DFT results

At the SCAN level, Bi4GeO10Si (No. 8) (remark: doubtful: it includes the strain energy of another functional's geometry) shows a mixing enthalpy with respect to Cmc21 Bi2SiO5 and Cmc21 Bi2GeO5 of 3.531 meV atom⁻¹.